With DFT-PBEsol, we obtain for trigonal CrWCN [P3m1] a formation enthalpy of -0.39 eV/atom.